Calculations on Ti(NH3)Cl adsorbed on N/Ti-terminated TiN(100) with r2SCAN+rVV10//rev-vdW-DF2 (remark: the same calculation in rev-vdW-DF2 missed its lab check) yield a formation energy (against Ti(s), HCl(g), NH3(g) and H2(g)) of -2.10 eV. With transition-state theory on HSE06-D3(BJ)//r2SCAN+rVV10, we obtain for trimethoxy(phenyl)silane adsorbed on methylated amorphous SiO2 with 2.8 Si-CH3/nm² and 1.4 OH/nm² (model of SiOCH) (surface cell area 1.45 nm²) (remark: not checked against measurements; one patch of a glass that a learned potential made; the slab may have a lower form) a Arrhenius activation energy of molecular desorption (250 °C) of 1.18 eV, a log10 of the rate constant of molecular desorption in s⁻¹ (150 °C) of 5.6, a log10 of the rate constant of molecular desorption in s⁻¹ (250 °C) of 8.3, a log10 of the rate constant of molecular desorption in s⁻¹ (350 °C) of 10.1 and a log10 of the rate constant of molecular desorption in s⁻¹ (450 °C) of 11.4. With LAK on r2SCAN geometries, we obtain for a Zn atom (bonded to 5 O; to 4 O without the defect; 3.81 Å from the defect) at an O vacancy (charge +2; the missing O was bonded to 1 In and 3 Zn; nearest metals In at 2.3 Å, Zn at 2.4 Å, Zn at 2.5 Å, Zn at 2.7 Å and Zn at 3.3 Å) in amorphous ternary oxide containing indium and zinc in a mole ratio of 1 to 2 (remark: such values missed their lab check; a learned potential made the glass) a quadrupole coupling C_Q of ⁶⁷Zn of -10.1 MHz. Calculations on Ca3Ni4Ga4 (I-43m) (r2SCAN structure) with LAK yield a product ρλ of resistivity and mean free path (constant mean free path) of 22.4 ×10⁻¹⁶ Ω m². With rev-vdW-DF2, we obtain for CH2NC(CH3)NC adsorbed on Ru(0001) a net Bader charge on the adsorbate of -0.81 e, a work function change on adsorption (one adsorbate per 1.02 nm²) of -0.62 eV and a highest harmonic wavenumber of the adsorbate of 3065 cm-1. With r2SCAN, we obtain for Na on Zn's site next to interstitial H in wurtzite ZnO (P63mc) (charge 0, Cs symmetry, atom: the defect's H, with 1 O as neighbours) a distance H···O (to the nearest acceptor that the O-H faces) of 2.17 Å, a distance O···O (to the nearest acceptor that the O-H faces) of 2.85 Å and an angle O-H···O (to the nearest acceptor that the O-H faces) of 126 degrees. With r2SCAN, we obtain for an O atom (bonded to 1 In and 3 Zn; 3.95 Å from the defect) at interstitial H (charge +1; as a hydroxyl; nearest metals In at 2.6 Å, In at 2.7 Å, Zn at 3.0 Å, Zn at 3.6 Å and Zn at 3.8 Å) in amorphous InGaZnO4 of low density (4.75 g/cm³) (remark: such values missed their lab check; a learned potential made the glass) a quadrupole coupling C_Q of ¹⁷O of -1.74 MHz and a field-gradient asymmetry η of 0.37. With r2SCAN-D4//ωB97X-D3(BJ), we obtain for the gas-phase conversion of SiCl4 to Si2Cl6 via silylation by SiHCl3 with release of HCl (remark: not checked against measurements) an activation enthalpy at 298 K (from separated reactants, singlet path) of 269.2 kJ/mol. With r2SCAN+rVV10, we obtain for the reaction MoCl5 → MoCl4* + Cl* at a full inhibitor layer of pentanenitrile (bound by BuCN → C5H8N* + ½ H2; 2.7 per nm²) on W (110), bare (surface cell area 1.48 nm²) (remark: an unconfirmed saddle; the inhibitors move aside, over an unknown barrier) a Bader charge of the reacting Mo atom at the transition state of 1.48 e and a Bader charge of the reacting Cl atom at the transition state of -0.63 e. Calculations on the reaction RuCp2 → C10H9Ru* + H* (by C-H scission, and then H2O leaves to the gas, taking the surface's OH with it; RuCp2 = bis(cyclopentadienyl)ruthenium) on Cu2O(100) with a bridging OH density of 5.6 nm⁻², as a model of the native oxide on Cu (supercell area 1.43 nm², p_gas = 10 Pa) with transition-state theory on rev-vdW-DF2//r2SCAN+rVV10 (remark: this method missed its lab check on sticking probabilities; a lower path may exist; an upper limit) yield a log10 of the net rate per site in s⁻¹, ignoring competing reactions (150 °C) of -8.6, a log10 of the net rate per site in s⁻¹, ignoring competing reactions (250 °C) of -6.9, a log10 of the net rate per site in s⁻¹, ignoring competing reactions (350 °C) of -5.7 and a log10 of the net rate per site in s⁻¹, ignoring competing reactions (450 °C) of -4.8. With harmonic transition-state theory on optB88-vdW//rev-vdW-DF2, we obtain for the reaction cyclo[C(CC)CCHCHCH]* → cyclo[CCCHCHCH]* + C2* on Al/Ir-terminated IrAl(110) (remark: the same calculation in rev-vdW-DF2 missed its lab check on barriers; a much lower path may exist) a log10 of the forward rate constant in s⁻¹ (200 °C) of -3.6, a log10 of the forward rate constant in s⁻¹ (300 °C) of -0.6, a log10 of the forward rate constant in s⁻¹ (400 °C) of 1.4 and a log10 of the backward rate constant in s⁻¹ (300 °C, per site at unit coverages) of 0.7. With rev-vdW-DF2, we obtain for Ti(C2H4)Br3 adsorbed on Al-terminated γ-TiAl(110) (remark: this method missed its lab check) a formation energy (against Ti(s), HBr(g), CH4(g) and H2(g)) of -3.97 eV. With LDA on r2SCAN+rVV10 geometries, we obtain for a shorted capacitor of (0001)-oriented wurtzite-type Al0.67Sc0.33N with (001)-oriented, SrO-terminated SrNbO3 electrodes (8 cation planes thick, ordered alloy with zigzag chains of the rarer cation, cubic perovskite SrNbO3 strained to fit the film, abrupt single-domain model) (remark: the same calculation in HSE06 missed its lab check; an electrode reconstructed; carriers spilled into the film in r2SCAN+rVV10, so barriers and fields reflect a pinned band edge, not the interface) an electron barrier (interface that the polarization points away from) of 1.13 eV, an electron barrier (interface that the polarization points toward) of -0.96 eV, a hole barrier (interface that the polarization points away from) of 0.75 eV and a hole barrier (interface that the polarization points toward) of 2.84 eV. Calculations on an O atom (bonded to 3 Ga; 3.00 Å from the defect) at an O vacancy holding one H (charge +1; as H on metal; the missing O was bonded to 1 In and 2 Ga; nearest metals Ga at 1.9 Å, Ga at 2.0 Å, In at 2.3 Å, In at 3.3 Å and Ga at 3.5 Å) in amorphous In-Ga oxide (In:Ga = 1:2) with LAK on r2SCAN geometries (remark: such values missed their lab check; a learned potential made the glass) yield a quadrupole coupling C_Q of ¹⁷O of 6.22 MHz. Calculations on the aqueous cleavage of the Si-O bond of Si(CH3)3-OSiH3 (a cluster model of a low-k organosilicate) by HF with H3PO4 (3 further explicit waters, etchant at 1 mol/L, its parts already together, direct path with no adduct) with ωB97M-V/C-PCM//B3LYP-D4 (remark: this method missed its lab check; the change with temperature is unreliable) yield a log10 of the Eyring rate per bond in s⁻¹ (80 °C, 1 mol/L of preassociated etchant) of -6.3 and a log10 of the Eyring rate per bond in s⁻¹ (160 °C, 1 mol/L of preassociated etchant) of -4.6. With ωB97M-V//ωB97X-D3(BJ), we obtain for gaseous BMe2(OH2) (name: aquadimethylboron) a change in the cation's energy on relaxing from the neutral's geometry of -1.43 eV. Calculations on bcc Mo(111) capped with a thin melt-quenched MoO2 layer (layer with 43 atoms nm⁻², mean of 2 structures, cell cross-section 155 Å²) with LAK + Boltzmann transport (remark: the same calculation in r2SCAN missed its lab check; a learned potential made the layer) yield a diffuseness 1 - p of electron scattering (share of drift momentum lost, 0 if specular) of 0.743 and an added resistivity times thickness per surface of a thick film of 8.83 μΩ cm nm. With PBEsol ΔSCF on r2SCAN+rVV10 geometries, we obtain for a C atom (in C4H12NSi; bonded to 2 H, N and C; one of 2 alike) of the adsorbed product of the step Si-H* + SiH2(NEt2)2 → Si-SiH2(NEt2)* + HNEt2 on dimerized Si(100) (2×1) with a monolayer of H, one on each dimer atom (areal coverage of 0.85 per square nanometer) (remark: its lab check passed, but had no case like this; the product may have lower forms) a core-level C 1s binding energy (from the vacuum level of the adsorbate-free surface, calibrated to one measured line) of 290.52 eV. With B2GP-PLYP-D3(BJ)//ωB97X-D3(BJ), we obtain for the gas-phase DEA reaction e⁻ + SeBr → Se⁻ + Br (remark: not checked against measurements) a thermochemical threshold energy at 0 K of 0.31 eV. With r2SCAN+rVV10//rev-vdW-DF2, we obtain for CH3N(C)CH_ads on rhodium (111) (remark: the same calculation in rev-vdW-DF2 missed its lab check; the slab's lower magnetic state isn't used) a formation energy (against CH4(g), NH3(g) and H2(g)) of 3.86 eV. With PBE0-D3(BJ) on r2SCAN+rVV10 geometries, we obtain for one H2O molecule in hydrogenated amorphous carbon (a-C:H, 36 at.% H, C96H54 cell) (at the minimum-energy site of one simulation cell, centre 2.35 Å from the closest atom of the guest-free glass, closest contact H···H = 1.95 Å) (remark: not checked against measurements; the glass is a bond-switching model; for the intact gas, which may also react with the glass) a solution energy (from the free gas, negative if bound) of -0.37 eV. With r2SCAN-D4/SMD//B3LYP-D4 with 12 explicit outer waters, we obtain for [Ga(H2O)6]^3+ + CH5N <=> [Ga(CH5N)(H2O)5]^3+ + H2O (aqueous) (ligand, in any protonation state: methylamine) (remark: the same calculation in ωB97M-V/SMD missed its lab check; the method's mean absolute error on like measurements is 1.9 log units) a log10 of the binding constant at 25 °C of 6.2. Calculations on N2/hydroxylated α-Al2O3(0001), bridging OH density 15.3 nm⁻² (adsorbed as the whole molecule, 0.73 per square nanometre) with RPBE-D3//r2SCAN+rVV10 (remark: not checked against measurements) yield an adsorption energy (negative if bound) of -0.17 eV. With rev-vdW-DF2, we obtain for MoN(CO)2 adsorbed on Mo(110) (remark: this method missed its lab check) a formation energy (against Mo(s), CH4(g), H2O(g), NH3(g) and H2(g)) of 0.81 eV. With ωB97M-V/C-PCM//B3LYP-D4, we obtain for the neutral aqueous hydrolysis of SiH3-F at the Si–F bond (3 additional explicit water molecules, pure water, associative mechanism) (remark: this method missed its lab check; no saddle was found, so a constrained structure stands in for it; in ωB97M-V/SMD it lies below a neighboring minimum, so is no barrier from that side) a Gibbs energy of the first transition state relative to the separated reactants (Si-O forms, 25 °C) of 21.6 kJ/mol. Calculations on a Zn atom (neighbours O at 1.93, 1.96, 1.99 and 2.05 Å; nearest metal Ga at 2.98 Å) in amorphous In-Ga-Zn oxide (In:Ga:Zn = 2:3:1) (defect-free, quenched sample 2) with HSE06 ΔSCF on r2SCAN geometries (remark: not checked against measurements; a learned potential made the glass) yield a core-level Zn 2p binding-energy shift (relative to its element's mean in the defect-free film) of 0.16 eV. With r2SCAN+rVV10, we obtain for BeO (wurtzite) (σij = 0 for all components) (remark: not checked against measurements) a static permittivity perpendicular to c (at fixed strain) of 6.66, a static permittivity along c (at fixed strain) of 7.43, an optical permittivity perpendicular to c of 2.95 and an optical permittivity along c of 3.01. With ωB97M-V//ωB97X-D3(BJ), we obtain for the electron-induced dipolar dissociation of gaseous SnF3I into F⁻ and SnF2I⁺ (remark: not checked against measurements) a thermochemical threshold energy at 0 K of 10.14 eV. Calculations on H_i in ordered Hf0.5Zr0.5O2 (Pc) (polar orthorhombic phase, Hf and Zr in alternate (001) planes, charge 0, spin 1/2, about C1 symmetry, nucleus: Zr with 7 O at 2.03 to 2.29 Å, 3.55 Å from the atom with the most spin) with PBEsol on HSE06 geometries (remark: not checked against measurements; this charge is never the stable one) yield a quadrupole coupling eQVzz/h of ⁹¹Zr of 20.9 MHz. Calculations on the gas-phase reaction Co(vtms)(CO)2(NO) → Co(vtms)(CO)(NO) + CO (vtms: vinyltrimethylsilane) with PBE0-D3(BJ) yield a Co-C distance to the leaving ligand in the reactant of 1.786 Å, a total Wiberg-Mayer bond order to the leaving ligand of 0.71, a relaxed force constant of the bond that breaks of 242 N/m, a Bader charge on the leaving ligand in the reactant of -0.16 e and an electronic dissociation energy to unrelaxed fragments of 173 kJ/mol. With HISS, we obtain for the fluorine-on-oxygen substitutional defect in amorphous indium-gallium-zinc oxide (In:Ga:Zn molar ratio of 1:4:1) (3-fold O site, pre-defect distances 1.81/1.91 Å to Ga and 2.12 Å to In) (remark: a learned potential made the glass; not checked against measurements; one site in one model) a reaction energy of filling the O vacancy (negative if favourable) (from ½F2, charge 0 when empty and +1 when filled, Fermi level at the conduction band minimum) of -5.05 eV and a reaction energy of filling the O vacancy (negative if favourable) (from ½F2, charge +2 when empty and +1 when filled, Fermi level at the conduction band minimum) of -4.73 eV. Calculations on the reaction Al (second layer) + Ge (top layer) → Al (top layer) + Ge (second layer) (direct exchange between the top two layers; the two bonded atoms swap places directly, with no adatom or vacancy to help) on clean Si(001)-(2×1) with its surface layer replaced by Ge (2.36 nm² supercell) with transition-state theory on RPBE//r2SCAN+rVV10 (remark: not checked against measurements) yield a log10 of the rate constant of crossing the barrier in s⁻¹ (from an intermediate, 400 °C) of 6.8, a log10 of the rate constant of crossing the barrier in s⁻¹ (from an intermediate, 600 °C) of 8.4, a log10 of the rate constant of crossing the barrier in s⁻¹ (from an intermediate, 800 °C) of 9.4 and a log10 of the rate constant of crossing the barrier in s⁻¹ (from an intermediate, 1000 °C) of 10.1.